Simulation summary

defect chalcopyrite mercury thiogallate / r2SCAN / static dielectric constant: 11.2
Sr2CdO2I2 (C2/m) / HSEsol / static dielectric constant: 10.6